Computed values

compound, case, method, remark, result
CH2C(CH)NH2* → CH2C(CH)NH* + H* on Al/Cu-terminated θ-CuAl2(101), -, harmonic transition-state theory on rev-vdW-DF2, this method missed its lab check on barriers; the surface itself rearranges, "log10(k_1/s⁻¹), forward step, T = 200 °C 0.8; log10(k_1/s⁻¹), forward step, T = 300 °C 2.8; log10(k_1/s⁻¹), forward step, T = 400 °C 4.2"
conversion of one adsorbed H2O2 to 2 adsorbed OH species on the iridium (111) surface precovered by CH2CHCH2 at an areal density of 2.9 per nm², 1.03 nm² cell, harmonic transition-state theory on optB88-vdW//rev-vdW-DF2, the same calculation in rev-vdW-DF2 missed its lab check on clean surfaces' barriers, "log10(k_1/s⁻¹), forward step, T = 200 °C 11.6; log10(k_1/s⁻¹), forward step, T = 300 °C 11.8; log10(k_1/s⁻¹), forward step, T = 400 °C 11.9; log10 k_b (s⁻¹ per site, unit coverages) at 300 °C -9.9"
reaction Mo(CH3C(CH2)(CH3)N)((CH3)3CN)(N(CH3)2)2* → Mo((CH3)3CN)(N(CH3)2)2* + CH3C(CH2)(CH3)N* on Si-terminated Mo5Si3(110), -, harmonic transition-state theory on optB88-vdW//rev-vdW-DF2, the same calculation in rev-vdW-DF2 missed its lab check on barriers, "log10(k_1/s⁻¹), forward step, T = 200 °C 5.0; log10(k_1/s⁻¹), forward step, T = 300 °C 6.8; log10(k_1/s⁻¹), forward step, T = 400 °C 8.2; log10 k_b (s⁻¹ per site, unit coverages) at 300 °C -5.0"
dissociation of adsorbed CH3CH(CH3)OH into adsorbed CH3CH(CH2)OH and H on I-precovered Mo(110) (5.3 I atoms per nm²), 1.12 nm² cell, harmonic transition-state theory on RPBE//rev-vdW-DF2, "the barrier may be too high, as the path starts above the reactants' lowest state; may be too fast, as any rise to the separated fragments isn't counted; the reactant is unbound in this method, so this means little", "log10(k_1/s⁻¹), forward step, T = 200 °C -2.2; log10(k_1/s⁻¹), forward step, T = 300 °C 0.3; log10(k_1/s⁻¹), forward step, T = 400 °C 2.0"
the reaction Ni(CO)4* → Ni(CO)3* + CO* on Si-terminated NiSi2(111) precovered with 5.2 H per nm², 1.15 nm² cell, harmonic transition-state theory on optB88-vdW//rev-vdW-DF2, "the same calculation in rev-vdW-DF2 missed its lab check on clean surfaces' barriers; an adsorbed state may be short-lived; may be too fast, as any rise to the separated fragments isn't counted", "log10(k_1/s⁻¹), forward step, T = 200 °C 7.0; log10(k_1/s⁻¹), forward step, T = 300 °C 7.8; log10(k_1/s⁻¹), forward step, T = 400 °C 8.4"
ScBr3_ad → ScBr2_ad + Br_ad on the (010) facet of ScSi terminated by both Sc and Si (axis lengths c < a < b), -, harmonic transition-state theory on RPBE//rev-vdW-DF2, -, "log10(k_1/s⁻¹), forward step, T = 200 °C 6.4; log10(k_1/s⁻¹), forward step, T = 300 °C 7.5; log10(k_1/s⁻¹), forward step, T = 400 °C 8.3; log10 k_b (s⁻¹ per site, unit coverages) at 300 °C 10.0; log10 of the reaction probability per gas-surface collision at 300 °C 0.0"
NH2* → NH* + H* on the Al-terminated NiAl(100) surface, -, harmonic transition-state theory on rev-vdW-DF2, this method missed its lab check on barriers, "log10(k_1/s⁻¹), forward step, T = 200 °C 1.5; log10(k_1/s⁻¹), forward step, T = 300 °C 3.6; log10(k_1/s⁻¹), forward step, T = 400 °C 5.1; log10 k_b (s⁻¹ per site, unit coverages) at 300 °C 5.0"
the reaction CHCHC* → CHCC* + H* on Si-terminated ZrSi2(021) (axes c < a < b), -, harmonic transition-state theory on rev-vdW-DF2, this method missed its lab check on barriers; a much lower path may exist, "log10(k_1/s⁻¹), forward step, T = 200 °C -0.6; log10(k_1/s⁻¹), forward step, T = 300 °C 1.8; log10(k_1/s⁻¹), forward step, T = 400 °C 3.6; log10 k_b (s⁻¹ per site, unit coverages) at 300 °C 2.3"
reaction Ni(dmap)2* → Ni(CH3N(CH3)CHCH(CH3)O)(dmap)* + H* on Ni/Si-terminated NiSi(111) precovered with 2.6 H per nm², "1.54 nm² cell, dmap: 1-dimethylamino-2-propoxide", harmonic transition-state theory on optB88-vdW//rev-vdW-DF2, "the same calculation in rev-vdW-DF2 missed its lab check on clean surfaces' barriers; may be too fast, as any rise to the separated fragments isn't counted; further bonds break past the saddle", "log10(k_1/s⁻¹), forward step, T = 200 °C -7.1; log10(k_1/s⁻¹), forward step, T = 300 °C -3.4; log10(k_1/s⁻¹), forward step, T = 400 °C -0.8; decadic logarithm of the reactive sticking coefficient at 300 °C in the absence of blocking by the layer 0.0"
the reaction BCl2* → BCl* + Cl* on Rh(100), -, harmonic transition-state theory on optB88-vdW//rev-vdW-DF2, the same calculation in rev-vdW-DF2 missed its lab check on barriers; no saddle was found on the path, "log10(k_1/s⁻¹), forward step, T = 200 °C 11.4; log10(k_1/s⁻¹), forward step, T = 300 °C 11.9; log10(k_1/s⁻¹), forward step, T = 400 °C 12.2; log10 k_b (s⁻¹ per site, unit coverages) at 300 °C 1.6"
the reaction Al(CH3CH(CH2)CH3)2(Cp)* → Al(CH3CH(CH2)CH3)(Cp)* + CH3CH(CH2)CH3* on Al/Ru-terminated RuAl(110), -, harmonic transition-state theory on r2SCAN+rVV10//rev-vdW-DF2, "the same calculation in rev-vdW-DF2 missed its lab check on barriers; an adsorbate's ring lies on the surface, and has nearly left its metal; the barrier may be too low, as DFT didn't follow the whole path; the slab's lower magnetic state isn't used", "log10(k_1/s⁻¹), forward step, T = 200 °C 5.5; log10(k_1/s⁻¹), forward step, T = 300 °C 6.8; log10(k_1/s⁻¹), forward step, T = 400 °C 7.8; log10 k_b (s⁻¹ per site, unit coverages) at 300 °C 4.8"
SiHCl3* dissociating to SiHCl2* + Cl* on Co/Si-terminated CoSi(100) at 2.6 acac/nm², "1.56 nm² cell, acac: acetylacetonate", harmonic transition-state theory on optB88-vdW//rev-vdW-DF2, the same calculation in rev-vdW-DF2 missed its lab check on clean surfaces' barriers; a lower path may have been missed; DFT didn't follow the whole path, "log10(k_1/s⁻¹), forward step, T = 200 °C -0.1; log10(k_1/s⁻¹), forward step, T = 300 °C 1.9; log10(k_1/s⁻¹), forward step, T = 400 °C 3.3; log10 k_b (s⁻¹ per site, unit coverages) at 300 °C -4.5; decadic logarithm of the reactive sticking coefficient at 300 °C in the absence of blocking by the layer -8.4"
SiH2I2* dissociation to SiH2I* + I* on the (112) face of Si-terminated tetragonal MoSi2 carrying 1.8 C6H6 per nm², 1.65 nm² cell, harmonic transition-state theory on r2SCAN+rVV10//rev-vdW-DF2, the same calculation in rev-vdW-DF2 missed its lab check on clean surfaces' barriers, "log10(k_1/s⁻¹), forward step, T = 200 °C 7.9; log10(k_1/s⁻¹), forward step, T = 300 °C 8.7; log10(k_1/s⁻¹), forward step, T = 400 °C 9.2; decadic logarithm of the reactive sticking coefficient at 300 °C in the absence of blocking by the layer -2.3"
dissociation of adsorbed CHCH2NH2 into adsorbed CCH2NH2 and H on the Co/Si-terminated CoSi2(110) surface, -, harmonic transition-state theory on RPBE//rev-vdW-DF2, a much lower path may exist, "log10(k_1/s⁻¹), forward step, T = 200 °C -0.3; log10(k_1/s⁻¹), forward step, T = 300 °C 2.2; log10(k_1/s⁻¹), forward step, T = 400 °C 3.9; log10 k_b (s⁻¹ per site, unit coverages) at 300 °C 7.2"
reaction Zr(CH3)Cp2* → ZrCp2* + CH3* on Al-terminated D023-ZrAl3(110), -, harmonic transition-state theory on r2SCAN+rVV10//rev-vdW-DF2, the same calculation in rev-vdW-DF2 missed its lab check on barriers, "log10(k_1/s⁻¹), forward step, T = 200 °C 7.2; log10(k_1/s⁻¹), forward step, T = 300 °C 8.2; log10(k_1/s⁻¹), forward step, T = 400 °C 8.9; log10 k_b (s⁻¹ per site, unit coverages) at 300 °C 6.6"
bond scission in MoOCl3* yielding MoOCl2* + Cl* on Si-terminated Mo3Si(110) after adsorption of an additional 17.7 Si atoms nm⁻², 1.35 nm² cell, harmonic transition-state theory on optB88-vdW//rev-vdW-DF2, "the same calculation in rev-vdW-DF2 missed its lab check on clean surfaces' barriers; the surface itself rearranges; an adsorbed state may be short-lived; the layer rearranges into a higher form than its reference, and a lower one may exist; the search may have missed a lower arrangement of the layer; only an estimate, as no saddle converged", "log10(k_1/s⁻¹), forward step, T = 200 °C 12.1; log10(k_1/s⁻¹), forward step, T = 300 °C 12.1; log10(k_1/s⁻¹), forward step, T = 400 °C 12.1"
Hf(NH3)Br(ad) → Hf(HBr)(NH2)(ad) on HfN(100) (Hf/N-terminated), -, harmonic transition-state theory on RPBE//rev-vdW-DF2, "the path's real top is probably higher; only an estimate, as no saddle converged; a reactant or product has no intact minimum", "log10(k_1/s⁻¹), forward step, T = 200 °C -4.3; log10(k_1/s⁻¹), forward step, T = 300 °C -1.3; log10(k_1/s⁻¹), forward step, T = 400 °C 0.7"
reaction Ru(tmm)(CO)3* → Ru(CH2C(CH)CH2)(CO)3* + H* on Ru(10-15) precovered with 8.9 O per nm², "1.69 nm² cell, tmm: trimethylenemethane", harmonic transition-state theory on rev-vdW-DF2, "this method missed its lab check on clean surfaces' barriers; the layer rearranges into a higher form than its reference, and a lower one may exist; an adsorbed state may be short-lived; the layer has a lower arrangement that the search missed; the search may have missed a lower arrangement of the layer; the barrier may be too low, as DFT didn't follow the whole path; may be too fast, as any rise to the separated fragments isn't counted", "log10(k_1/s⁻¹), forward step, T = 200 °C 0.6; log10(k_1/s⁻¹), forward step, T = 300 °C 2.8; log10(k_1/s⁻¹), forward step, T = 400 °C 4.4"
elementary step MoO(HCl)(NH)* → MoO(NH)* + HCl* on the Mo/N termination of β-Mo2N(001), -, harmonic transition-state theory on r2SCAN+rVV10//rev-vdW-DF2, the same calculation in rev-vdW-DF2 missed its lab check on barriers; the program warned about an electronic state; no saddle was found on the path, "log10(k_1/s⁻¹), forward step, T = 200 °C 10.3; log10(k_1/s⁻¹), forward step, T = 300 °C 11.2; log10(k_1/s⁻¹), forward step, T = 400 °C 11.8; log10 k_b (s⁻¹ per site, unit coverages) at 300 °C 10.0"
the reaction CCHCHCC* → CHCC* + CHC* on Cu(111), -, harmonic transition-state theory on RPBE//rev-vdW-DF2, -, "log10(k_1/s⁻¹), forward step, T = 200 °C -9.3; log10(k_1/s⁻¹), forward step, T = 300 °C -5.3; log10(k_1/s⁻¹), forward step, T = 400 °C -2.4; log10 k_b (s⁻¹ per site, unit coverages) at 300 °C 8.2"
elementary step SiBr3CH3(ad) → SiBr3(ad) + CH3(ad) on HfSi(210) terminated by Si atoms (axis order b < c < a), -, harmonic transition-state theory on r2SCAN+rVV10//rev-vdW-DF2, "the same calculation in rev-vdW-DF2 missed its lab check on barriers; the path may rise further; only an estimate, as no saddle converged; further bonds break past the saddle", "log10(k_1/s⁻¹), forward step, T = 200 °C 11.0; log10(k_1/s⁻¹), forward step, T = 300 °C 11.2; log10(k_1/s⁻¹), forward step, T = 400 °C 11.3; log10 k_b (s⁻¹ per site, unit coverages) at 300 °C 4.3; log10 of the reaction probability per gas-surface collision at 300 °C 0.0"
the reaction CHC(O)O* → CO2* + CH* on Pt(111), -, harmonic transition-state theory on rev-vdW-DF2, this method missed its lab check on barriers, "log10(k_1/s⁻¹), forward step, T = 200 °C 6.9; log10(k_1/s⁻¹), forward step, T = 300 °C 8.1; log10(k_1/s⁻¹), forward step, T = 400 °C 9.0; log10 k_b (s⁻¹ per site, unit coverages) at 300 °C -4.0"
reaction Al(C2H5)2(dmap)* → Al(C2H5)2* + dmap* on Al-terminated Ni2Al3(10-11), dmap: 1-dimethylamino-2-propoxide, harmonic transition-state theory on rev-vdW-DF2, this method missed its lab check on barriers, "log10(k_1/s⁻¹), forward step, T = 200 °C 8.1; log10(k_1/s⁻¹), forward step, T = 300 °C 9.1; log10(k_1/s⁻¹), forward step, T = 400 °C 9.7; log10 k_b (s⁻¹ per site, unit coverages) at 300 °C 7.4; log10 of the reaction probability per gas-surface collision at 300 °C 0.0"
"transfer of one iodine atom from AlI3* to the surface, leaving AlI2*, on RhAl(110) (Al/Rh-terminated, 3.0 preadsorbed PF3/nm²)", 1.01 nm² cell, harmonic transition-state theory on optB88-vdW//rev-vdW-DF2, "the same calculation in rev-vdW-DF2 missed its lab check on clean surfaces' barriers; a bond is so stretched that an adsorbate may be little more than its pieces; an adsorbed state may be short-lived; it may split as it lands; the layer rearranges into a higher form than its reference, and a lower one may exist; no saddle, as the path falls straight to the products; may be too fast, as any rise to the separated fragments isn't counted", "log10(k_1/s⁻¹), forward step, T = 200 °C 11.2; log10(k_1/s⁻¹), forward step, T = 300 °C 11.5; log10(k_1/s⁻¹), forward step, T = 400 °C 11.6"
the reaction Ti(N(CH3)2)3(Cp)* → Ti(CH3NCH2)(N(CH3)2)2(Cp)* + H* on N/Ti-terminated TiN(100), -, harmonic transition-state theory on optB88-vdW//rev-vdW-DF2, "the same calculation in rev-vdW-DF2 missed its lab check on barriers; the barrier may be too low, as DFT didn't follow the whole path", "log10(k_1/s⁻¹), forward step, T = 200 °C 3.7; log10(k_1/s⁻¹), forward step, T = 300 °C 5.2; log10(k_1/s⁻¹), forward step, T = 400 °C 6.3; log10 k_b (s⁻¹ per site, unit coverages) at 300 °C 1.9; log10 of the reaction probability per gas-surface collision at 300 °C -5.4"